Calculated properties

the addition channel of the gas-phase VOCl3 + HI reaction leading to V(OH)Cl3I was studied in ωB97X-D3(BJ), where its internuclear distance R(H-I) of the ruptured bond in the reaction product equals 2.69 Å, its H–I Mayer bond order in the product (broken bond) equals 0.04, its length of the new vanadium–iodine bond in the reaction product equals 2.60 Å, its Mayer bond order of the new V-I bond in the product equals 1.09, its length of the new hydrogen–oxygen bond in the reaction product equals 0.97 Å and its Mayer bond order of the new H-O bond in the product equals 0.92.